Calculated properties

Compound  Space group  Case  Functional  Remark  Result  experimental value
tetragonal SrHfO<sub>3</sub>  -  (100) facet, slab thickness = 8.6 Å  vdW-DF-C09  doubtful: it includes the strain energy of another functional's geometry  surface energy 1.63 J/m2  -
Cs2NF  Imm2  (100) surface, 5.6 Å film  PET-MAD-S 1.6 (machine-learned potential)  -  surface energy -1.21 J/m2  -
TiSiC<sub>2</sub>  P6<sub>3</sub>mc, #186  -  PBE  -  lattice constant a 3.192 Å; lattice constant c 10.73 Å  -
GeSb<sub>2</sub>Te<sub>4</sub>  R3m, #160  sheet, 1L  r2SCAN+rVV10  doubtful  electron affinity 4.72 eV  -
InGaP<sub>2</sub>  P3m1, #156  (11-20) facet, slab thickness = 6.0 Å  PBEsol+D3(BJ)  -  electron affinity 4.44 eV  -
MgCo2  P63/mmc  (10-10) surface, 4.1 Å film  PBEsol  -  mean distance to the nearest neighbour 2.411 Å; distance between the film's outermost nuclei 2.854 Å; shortest distance between two atoms 2.207 Å  -
TaMo  -  (010) film, around 14 Å thick, {110} surface in the parent cubic setting, substitutional Ti on the outermost Ta sites  PBE  -  density of states within about 0.2 eV of the Fermi level 0.993 states/eV per atom  -
AgBiS2  R-3m  neutral Bi vacancy, 28-atom cell, from the pure elements  LDA  -  formation energy 1.48 eV  -
wurtzite ZnS  P63mc  neutral Zn vacancy, 36-atom cell, Zn-rich  SevenNet-l3i5 (machine-learned potential)  -  formation energy 3.57 eV  -
BiSbSeTe<sub>2</sub>  P2/m, #10  sheet, 2-layer slab  optB88-vdW  -  calculated smallest direct gap 0.560 eV  -
InGaS<sub>2</sub>  R3m, #160  sheet, 1L  SCAN  doubtful  electron affinity 4.48 eV  -
CaIrSi<sub>3</sub>  I4mm, #107  -  PBE  -  density of states within about 0.4 eV of the Fermi level 0.367 states/eV per atom  -
matlockite-type SrFCl  -  (100) facet, slab thickness = 8.3 Å  vdW-DF2  -  ionization potential 6.70 eV  -
A15 Mo<sub>3</sub>Ga  Pm-3n, #223  Pb-for-Ga substitution, substituted fraction x = 1/8  AM05  -  density of states within about 0.4 eV of the Fermi level 0.479 states/eV per atom  -
cassiterite (SnO<sub>2</sub>)  -  (100) facet, slab thickness = 7.2 Å  PBEsol  -  mean distance to the nearest neighbour 2.024 Å; distance between the film's outermost nuclei 6.868 Å; shortest distance between two atoms 2.005 Å  -
Ge4TeS3  R3m  -  PBE  doubtful: the cell and its end members may not have kept one structure  energy of mixing from GeTe and GeS in the R3m structure 28.99 meV/atom  -
Al2AsSb  P3m1  -  r2SCAN  -  volume 26.1 Å³/atom  -
CsI  Fm-3m, #225  (001) facet, slab thickness = 11.4 Å  r2SCAN  -  electron affinity 1.06 eV  CsI (Pm-3m): electron affinity 0.1 eV
Pb<sub>2</sub>SeTe  R-3m, #166  (11-20) facet, slab thickness = 8.9 Å  PBEsol  -  surface energy 0.34 J/m2  -
CdPb  R-3m, #166  (11-20) facet, slab thickness = 8.5 Å  PBEsol  -  calculated band gap 0.00 eV  -
Hf2ZrTiO8  P1  -  PBEsol  -  mean distance from Zr to its 7 nearest neighbours 2.137 Å  -
Hf4Sn2SiGeO16  Pmmm  -  PBEsol  doubtful: it includes the strain energy of another functional's geometry  formation energy -2.68 eV/atom  -
ZrTaTe<sub>4</sub>  P-3m1, #164  Nb-for-Ta substitution, substituted fraction x = 1/4  rev-vdW-DF2  -  substitution energy -0.36 eV  -
CuAlNCl  P3m1, #156  -  PBE+D3  doubtful: it includes the strain energy of another functional's geometry  formation energy -0.87 eV/atom  -